DFT results

## BaAgAs (P6₃/mmc), temp. 300 K
r²SCAN+rVV10 results
lattice heat conductivity: 3.4 W/m-K
κ_L (isotopically pure): 3.4 W/m-K
lattice contribution to the thermal conductivity with 100 nm grains: 2.4 W/m-K
thermal diffusivity of the lattice: 2.3 mm²/s
ρc_v: 1.48 MJ/(m³ K)
anharmonic phonon line width in % of frequency (heat-capacity-weighted average): 2.0